Computed values

the gas-phase dissociation GeCl3(NMe2) → GeCl2(NMe2) + Cl | CCSD(T)//ωB97X-D3(BJ) (remark: not checked against measurements) | bond dissociation energy at 0 K 3.84 eV
reaction WOCl4(AsH3)(g) → WOCl3(AsH3)(g) + Cl(g) | CCSD(T)//ωB97X-D3(BJ) (remark: not checked against measurements; some of this molecule's thresholds have a large triples correction) | bond dissociation energy at 0 K 2.50 eV
the gas-phase dissociation Mo(C2Me2)(CO)5 → Mo(C2Me2)(CO)4 + CO, C2Me2: 2-butyne | B2GP-PLYP-D3(BJ)//ωB97X-D3(BJ) (remark: not checked against measurements) | bond dissociation energy at 0 K 1.04 eV
gas-phase dissociation PtHMe(cod) → PtHMe + cod, cod: 1,5-cyclooctadiene | B2GP-PLYP-D3(BJ)//ωB97X-D3(BJ) (remark: not checked against measurements) | bond dissociation energy at 0 K 2.78 eV
the gas-phase dissociation WF4(OH) → WF3(OH) + F | CCSD(T)//ωB97X-D3(BJ) (remark: not checked against measurements) | bond dissociation energy at 0 K 4.75 eV
gas-phase dissociation Hf(OMe)3(OSiMe3) → Hf(OMe)2(OSiMe3) + OCH3 | r2SCAN-D4//ωB97X-D3(BJ) (remark: not checked against measurements) | bond dissociation energy at 0 K 4.90 eV
gas-phase dissociation MnCp(CO)2(PH3) → MnCp(CO)(PH3) + CO | r2SCAN-D4//ωB97X-D3(BJ) (remark: not checked against measurements; the double hybrid and the other functionals disagree; a ground state's spin is unsure) | bond dissociation energy at 0 K 2.38 eV
gas-phase dissociation MgCp(OtBu) → Mg(OtBu) + Cp | B2GP-PLYP-D3(BJ)//ωB97X-D3(BJ) (remark: not checked against measurements) | bond dissociation energy at 0 K 3.54 eV
gas-phase dissociation ZnCl2(OMe2) → ZnCl2 + Me2O | CCSD(T)//ωB97X-D3(BJ) (remark: not checked against measurements) | bond dissociation energy at 0 K 0.82 eV
gas-phase dissociation Y(NH2)(NEtMe)2 → Y(NH2)(NEtMe) + NEtMe | r2SCAN-D4//ωB97X-D3(BJ) (remark: not checked against measurements) | bond dissociation energy at 0 K 3.31 eV
gas-phase dissociation GeCl2(OMe2) → GeCl2 + Me2O | CCSD(T)//ωB97X-D3(BJ) (remark: not checked against measurements) | bond dissociation energy at 0 K 0.70 eV
gas-phase dissociation Si(nPr)(OMe)3 → Si(nPr)(OMe)2 + OCH3 | CCSD(T)//ωB97X-D3(BJ) (remark: not checked against measurements) | bond dissociation energy at 0 K 5.33 eV
the gas-phase dissociation GaBr3(NHMe2) → GaBr3 + HNMe2 | CCSD(T)//ωB97X-D3(BJ) (remark: not checked against measurements) | bond dissociation energy at 0 K 1.62 eV
gas-phase dissociation NbCl5(NMe3) → NbCl4(NMe3) + Cl | PBE0-D3(BJ)//ωB97X-D3(BJ) (remark: not checked against measurements) | bond dissociation energy at 0 K 2.72 eV
gas-phase dissociation WO2(OtBu)2 → WO(OtBu)2 + O | PBE0-D3(BJ)//ωB97X-D3(BJ) (remark: not checked against measurements) | bond dissociation energy at 0 K 6.95 eV
the gas-phase dissociation SnF4(AsH3) → SnF4 + AsH3 | CCSD(T)//ωB97X-D3(BJ) (remark: not checked against measurements) | bond dissociation energy at 0 K 0.38 eV